Simulation summary

According to r2SCAN+rVV10, CrZn₃P₄ in P2₁/c, monoclinic (remark: the magnetic order is undecided) has a magnetization M of 0.37 Bohr magnetons per atom.
At the DFT-r2SCAN level, LuTaRu₄Sn₂ in I4₁/amd, tetragonal shows a theoretical density of 12.59 g/cm^3, a decomposition energy (negative if stable) of -111 meV/atom, a crystal binding energy relative to isolated atoms of 6.03 eV per atom and a DOS at EF of 0.02 per eV per atom.
According to r2SCAN+rVV10, the (11-20) surface of Na6Cd2O2(O2)3 in P3m1 has a γ_surf of 0.88 J m⁻².
At the GW (G0W0 from HSE06) level, Na₂CdZnBr₄ in I4̄2m, tetragonal shows a theoretical E_gap of 3.90 eV.